First-principles data

HSE06 ΔSCF on r²SCAN+rVV10 geometries run on hydroxylated monoclinic HfO2(-111), with 2.3 terminal OH and 2.3 bridging OH per nm², O atom (bonded to H and C, and to Hf of the surface; donating 2 H bonds to O) of intact adsorbed 2,2,6,6-tetramethyl-3,5-heptanedione (enol), coverage 0.57 per nm² (remark: its lab check passed, but had no case like this; at best metastable, as a reacted form is lower) finished: O 1s binding energy (referenced to the vacuum level of the adsorbate-free surface, calibrated to one measured line) = 538.91 eV, O 1s CLS relative to the substrate component = 3.72 eV
r²SCAN ΔSCF on r²SCAN+rVV10 geometries run on low-cristobalite SiO2 (101) facet terminated by single silanols at 4.9/nm², surface O atom (bonded to H and Si, and to W of the adsorbate; donating an H bond to O; 0.1 Å below the adsorbate-free surface's top heavy atom) beside the adsorbed product of the step O-WCl4* + AlHMe2 → O-WHCl3* + AlMe2Cl (earlier: WCl5 binds at O-H and loses Cl as HCl), coverage 0.61 per nm² (remark: its lab check passed, but had no case like this; the product may have lower forms) finished: O 1s binding energy (referenced to the vacuum level of the adsorbate-free surface, calibrated to one measured line) = 538.79 eV, O 1s CLS relative to the substrate component = 0.81 eV, O 1s XPS shift due to initial-state effects, measured from the substrate's own peak = 0.75 eV, O 1s core-level shift from the substrate line (final-state part only) = 0.06 eV